Calculated properties

Crystal, Space group, Method, Result
Ga5Mn6, P6_3/mmc, r2SCAN, bulk modulus 83 GPa
HgSr2O2I2, C2/m, r2SCAN+rVV10, ΔE_hull 0.0 meV per atom; cohesive energy of the solid 3.90 eV per atom; density ρ 6.09 g/cm3; SOC-corrected formation energy -2.003 eV per atom
Y10Ge3Sb3, P-62m, r2SCAN, ⟨q_Bader⟩(Y) 1.34 e; ⟨q_Bader⟩(Ge) -2.27 e; ⟨q_Bader⟩(Sb) -2.12 e
In3CuSr2, Cm, r2SCAN, ⟨q_Bader⟩(Sr) 1.33 e; ⟨q_Bader⟩(Cu) -0.66 e; ⟨q_Bader⟩(In) -0.67 e
MnCoO3, R-3, r2SCAN+U, ΔE_hull 0.0 meV per atom; density ρ 5.55 g/cm3
BaSr(SeO3)2, R-3, r2SCAN + spin-orbit coupling, valence-band spin splitting 0.00 meV; coefficient α of the SOC-induced valence-band spin splitting 0.00 eV Å; CB spin splitting 0.00 meV; spin-splitting coefficient α for conduction electrons 0.00 eV Å
Bi2Ga2Au5, P-1, r2SCAN, Bi quadrupolar coupling constant CQ (absolute value) 227 MHz; position of the highest-frequency peak in the bismuth NQR spectrum 37.4 MHz
SnTa3C2, P6_3/mmc, r2SCAN, unscreened free-electron (Drude) plasma energy 4.70 eV; lowest unscreened intraband plasma energy over electric-field directions 3.98 eV; lowest plasmon energy ħω_pl 21.22 eV; −ε1/ε2 at 633 nm 0.24; solar absorptance at zero transmittance 36 %; daylight transmittance of a 10 nm film 21 %
Fe5CaO7, P2_1/m, r2SCAN+U, electron density-of-states effective mass 6.8 m0; conduction band effective density of states Nc at 300 K 4.5e+20 cm⁻³; gap to the next-higher conduction band in the same spin channel 0.20 eV; effective hole mass 6.7 m0; mh* (DOS) 15 m0; effective density of states in the valence band at 300 K 1.5e+21 cm⁻³
CuIrZrHf, F-43m, r2SCAN, ⟨q_Bader⟩(Hf) 1.60 e; ⟨q_Bader⟩(Zr) 1.59 e; ⟨q_Bader⟩(Ir) -2.43 e; ⟨q_Bader⟩(Cu) -0.77 e
In6Zr5Y, Immm, r2SCAN, elastic modulus c11 135 GPa; elastic modulus c12 71.7 GPa; elastic modulus c13 68.8 GPa; elastic modulus c22 130 GPa; elastic modulus c23 67.7 GPa; elastic modulus c33 134 GPa
OsHgCl5, P-1, r2SCAN+rVV10, N(EF) with SOC 0.33 per eV per atom